## wurtzite GaN alloyed with Zn and Ta at 4.17% and 2.08% of the cation sites, respectively, stress-free, one quasi-random Ga45Zn2TaN48 cell, uniform polarization reversal through the layered hexagonal structure
DFT (r2SCAN) results
remark: the same calculation in r2SCAN+rVV10 missed its lab check; real films switch at far lower fields
intrinsic coercive field from the maximum slope of the switching path, forward: 35.6 MV/cm
homogeneous-switching coercive field from the path's steepest slope, backward: 35.5 MV/cm

## rutile SnO<sub>2</sub> (331)[1-10] symmetric tilt grain boundary
DFT (r2SCAN) results
remark: a lower structure may exist
distance of closest approach between O atoms: 2.54 angstrom
shortest O–Sn separation: 1.92 angstrom
distance of closest approach between Sn atoms: 3.09 angstrom

## Zr(NEtMe)4 adsorbed on amorphous Al2O3 with 7.2 F per nm², coverage 0.45 per nm², intact
r2SCAN+rVV10 results
remark: one small patch, and a learned potential made the glass; the surface is metastable, as it has a lower form
sum of the net atomic Bader charges over the adsorbate: 0.09 e
adsorption-induced vacuum level shift: -1.35 eV

## Si(100)-(2×1) with every dimer capped by one NH<sub>2</sub> and one H, the NH<sub>2</sub> groups aligned on one side of the row, surface N atom (bonded to 2 H and Si, and to Hf of the adsorbate; 0.1 Å above the adsorbate-free surface's top heavy atom) beside the adsorbed product of the step N-H* + HfCl4 → N-HfCl3* + HCl, coverage 0.85 per nm²
HSE06 ΔSCF on r2SCAN+rVV10 geometries results
remark: its lab check passed, but had no case like this; the product may have lower forms
N 1s binding energy (referenced to the vacuum level of the adsorbate-free surface, calibrated to one measured line): 403.53 eV

## gaseous SnMeCl, name: chloro(methyl)tin
B2GP-PLYP-D3(BJ)//ωB97X-D3(BJ) results
remark: not checked against measurements
VIE: 8.80 eV
adiabatic ionisation energy: 8.52 eV
EA_vert: 0.98 eV
EA_adiab: 1.15 eV
vertical detachment energy (VDE) of the anion: 1.23 eV

## amorphous In-Ga-Zn oxide (In:Ga:Zn = 4:2:3), In atom (bonded to 6 O; 3.92 Å from the defect) at interstitial H (charge +1; as a hydroxyl; nearest metals In at 2.6 Å, In at 2.7 Å, Zn at 2.9 Å, In at 3.2 Å and In at 3.3 Å)
LAK on r2SCAN geometries results
remark: such values missed their lab check, which had only other elements; a learned potential made the glass
quadrupole coupling constant C_Q of ¹¹⁵In: -161 MHz

## bare W(110), reaction [CH2O]* + HfI4 → I* + [CH2O]HfI3* at a full inhibitor layer of trimethoxy(propyl)silane (bound by Si(nPr)(OMe)3 → SiC5H13O2* + CH2O* + ½ H2; 2.0 per nm²), 1.48 nm² cell
rev-vdW-DF2//r2SCAN+rVV10 results
remark: not checked against measurements; from a constrained structure, not a true saddle; the true top may be higher
transition-state energy relative to the separated reactants: 0.27 eV
activation energy E<sub>a</sub> referenced to the adsorbed state: 0.93 eV

## hafnium lead carbide MAX phase, averaged over orientations, single crystal with fully diffuse surfaces
r2SCAN+SOC + a Boltzmann size-effect model results
remark: not checked against measurements; its bulk resistivity comes from a calculation that missed its lab check
295 K resistivity of a 5 nm-thick film: 75.0 μΩ cm
295 K resistivity of a 10 nm-thick film: 59.2 μΩ cm
295 K resistivity of a 20 nm-thick film: 50.9 μΩ cm
295 K resistivity of a 50 nm-thick film: 46.2 μΩ cm

## Mo(N(CH3)2)4 adsorbed on Mo(110)
rev-vdW-DF2 results
remark: some starts fell apart, so it may be short-lived
adsorption zero-point energy difference, adsorbed minus free state: 0.04 eV
Bader net charge Q<sub>ads</sub>: -0.92 e
adsorption-induced work function change at a coverage of one adsorbate per 1.75 nm²: -1.25 eV
highest unscaled harmonic adsorbate frequency ω<sub>max</sub>: 3045 cm-1

## Ir single atom on a free-standing 1H-MoS<sub>2</sub> monolayer with a single O-for-S substitution in the top S layer
HSE06+rVV10 on r2SCAN+rVV10 geometries results
remark: the same calculation in r2SCAN+rVV10 missed its lab check; a lower state that displaces an atom of the sheet isn't counted
adsorption energy at the most stable site, relative to the isolated atom (positive = bound): 3.02 eV
relative energy of the deepest site (zero: adatom on pristine sheet): 0.01 eV

## magnesium monoxide (MgO), Fe on the Mg site, in its lowest form at each charge
hybrid DFT (HSE06) results
remark: the supercell may bias an open shell's anisotropy; not checked against measurements
thermodynamic transition level ε(0/-1) relative to the valence band maximum at a hydrostatic volumetric strain of -1.5%: 6.051 eV
thermodynamic transition level ε(0/-1) relative to the valence band maximum at a hydrostatic volumetric strain of +1.5%: 5.956 eV
thermodynamic transition level 0/-1 above the valence band edge for -2% biaxial strain on (001), in the most stable defect orientation: 6.044 eV
thermodynamic transition level 0/-1 above the valence band edge for +2% biaxial strain on (001), in the most stable defect orientation: 5.921 eV
thermodynamic transition level (0/-1) relative to the valence band maximum, uniaxial stress along [110] giving -1% strain, energetically preferred orientation: 5.995 eV
thermodynamic transition level (0/-1) relative to the valence band maximum, uniaxial stress along [110] giving +1% strain, energetically preferred orientation: 5.948 eV

## hydrogenated amorphous silicon carbonitride (a-SiCN:H, 39 at.% H, Si<sub>36</sub>N<sub>22</sub>C<sub>28</sub>H<sub>54</sub> cell), one Ar atom, at one cell's bottleneck, in a ring of 13 Si, 10 C and 3 N atoms, centred 1.73 Å from the nearest atom of the undisturbed glass, closest contact Ar to H 2.40 Å
PBE0-D3(BJ) on r2SCAN+rVV10 geometries results
remark: not checked against measurements; the glass is a bond-switching model; the top is approximate, as no saddle converged
activation energy for permeation, from the gas phase to the top of the easiest path through the glass: 0.62 eV
E<sub>a</sub> for diffusion (highest transition state on the easiest route through the glass vs. the most stable site): 0.83 eV

## α-quartz silicon(IV) oxide (space group P3<sub>2</sub>21, No. 154), C–vacancy complex (C<sub>Si</sub>–V<sub>O</sub>), charge -1, spin 1/2, about C1 symmetry, nucleus: O with 2 Si at 1.62 to 1.65 Å, 3.08 Å from the atom with the most spin
DD-PBE0 on HSE06 geometries results
isotropic ¹⁷O HFCC: -6.69 MHz
b(¹⁷O) in A∥ = a + 2b: -0.91 MHz
¹⁷O quadrupole coupling constant: -6.43 MHz
net unpaired spin inside the atomic Voronoi polyhedron: 0.008 electrons

## NbP (space group I41md), free-standing 0.44 nm thick (112) film, 4 atomic layers, unlike faces with the top one Nb-terminated
PBEsol on rescaled r2SCAN geometries results
remark: not checked against measurements
excess energy with respect to bulk at 0 K: 0.971 eV per atom
excess energy per unit nominal surface area at 0 K: 2.15 J/m2

## wurtzite GaN (space group P63mc), F on N's site next to Ge on Ga's site, charge +1
DFT (r2SCAN) results
net Bader charge of one gallium atom located 2.3 Å from the centre of the defect: 1.62 e
average net Bader charge of 2 gallium atoms at a distance of 2.4 Å from the defect centre: 1.64 e
average net Bader charge of 2 nitrogen atoms at a distance of 2.8 Å from the defect centre: -1.60 e
net Bader charge of one nitrogen atom located 2.9 Å from the centre of the defect: -1.60 e
net Bader charge of one nitrogen atom located 3.1 Å from the centre of the defect: -1.60 e
net Bader charge of one gallium atom located 3.1 Å from the centre of the defect: 1.62 e

## [MoOF<sub>5</sub>]- in aqueous media, octahedral, singlet
ωB97M-V/SMD//B3LYP-D4 with no outer waters results
HOMO energy level (E<sub>HOMO</sub>): -12.560 eV
LUMO energy (may be a diffuse state): -1.786 eV
solvation free energy (continuum model): -203.5 kJ mol⁻¹
dipole moment in the center-of-mass frame: 2.85 D

## Si<sub>0.5</sub>Ge<sub>0.5</sub>(100) (2×1) reconstruction with one H on each atom of the dimers, etch step (*Ge)(*GeH)(*Si)SiH + HF(g) → (*Ge)(*Si)SiHF + *GeH2 (HF breaking the Si-Ge dimer bond), at a site where one Si atom starts bonded to H at 1.49, Si at 2.36, Ge at 2.40, Ge at 2.45 Å, 1.22 nm² cell
transition-state theory on RPBE//r2SCAN+rVV10 results
remark: r2SCAN+rVV10 missed its lab check on barriers; one random arrangement of the alloy
log10 of the reaction rate per free site (s⁻¹) from the gas at 1 Torr and 25 °C: -20.4
log10 of the reaction rate per free site (s⁻¹) from the gas at 1 Torr and 250 °C: -10.2
log10 of the reaction rate per free site (s⁻¹) from the gas at 1 Torr and 600 °C: -4.6

## the gas-phase ion-pair formation e⁻ + Fe(CO)4(PH3) → Fe(CO)3(PH3)⁻ + CO⁺ + e⁻
B2GP-PLYP-D3(BJ)//ωB97X-D3(BJ) results
remark: not checked against measurements; spin-contaminated
thermodynamic threshold (T = 0 K): 14.26 eV

## amorphous indium gallium zinc oxide with an atomic ratio of In:Ga:Zn = 1:4:1, Ga atom (bonded to 6 O; 3.73 Å from the defect) at interstitial H (charge -1; as H on metal; nearest metals Ga at 1.6 Å, Ga at 1.7 Å, Ga at 2.9 Å, Ga at 3.1 Å and Ga at 3.2 Å)
DFT (r2SCAN) results
remark: such values missed their lab check; a learned potential made the glass; usually not the lowest form at this charge; the sign means little, as η is near 1
⁷¹Ga quadrupolar coupling constant C_Q: -12.6 MHz
asymmetry parameter of the nuclear quadrupole interaction: 0.92

## SiF<sub>3</sub>CH<sub>3</sub> adsorbate on Ni-terminated δ-Ni<sub>2</sub>Si(100) (lattice axes b < a < c)
detailed balance with unit sticking on r2SCAN+rVV10//rev-vdW-DF2 results
remark: the same calculation in rev-vdW-DF2 missed its lab check on binding energies
log10 of the desorption rate constant in s⁻¹ at 200 °C: 9.8
log10 of the desorption rate constant in s⁻¹ at 300 °C: 10.8
log10 of the desorption rate constant in s⁻¹ at 400 °C: 11.4

## electron-attachment-induced fragmentation of vapor-phase ClO<sub>2</sub>F into ClOF⁻ and neutral O
CCSD(T)//ωB97X-D3(BJ) results
remark: not checked against measurements
thermodynamic threshold (T = 0 K): 0.03 eV

## *NH<sub>3</sub> + *O → *NH<sub>2</sub> + *OH on Cu(111)
harmonic transition-state theory on rev-vdW-DF2 results
remark: this method missed its lab check on barriers
lg(k<sub>rev</sub>/s⁻¹) at 300 °C, site-normalised, unit coverages: 9.4

## CH<sub>2</sub>C(O)O/Pt(111) adsorption system
optB88-vdW//rev-vdW-DF2 results
remark: the same calculation in rev-vdW-DF2 missed its lab check
formation energy relative to CH<sub>4</sub>(g), H<sub>2</sub>O(g) and H<sub>2</sub>(g): 2.96 eV

## cubic titanium(III) nitride (TiN) (space group Fm-3m, No. 225), migration of the I interstitial, at rest I takes a site of N and pushes that atom out
r2SCAN + harmonic transition-state theory results
remark: not checked against measurements; the small cell strains the interstitial, raising its energy; the small cell strains the saddle, raising its energy; a lower path may have been missed; most of the impurity would be trapped at vacancies, so a measured diffusivity would be lower
log10 of the diffusion coefficient in m²/s at 100 °C: -58.5
log10 of the diffusion coefficient in m²/s at 400 °C: -35.5
log10 of the diffusion coefficient in m²/s at 800 °C: -24.8
activation energy for diffusion from the Arrhenius slope at 400 °C: 3.83 eV
log₁₀ of the diffusivity prefactor in m²/s at 400 °C: -6.8